Simulation summary

Task: estimate the r2SCAN meta-GGA result for SnSiSSe in SnS-type monolayer form, Si and S up, Sn and Se down (initialized with a polar distortion and relaxed) (remark: not checked against measurements; the polarization's branch is taken from another method; another form is lower than the polar one).
Answer: in-plane 2D electric polarization 540 pC/m and effective charge from the dipole moment per metal atom divided by its polar displacement 3.8 e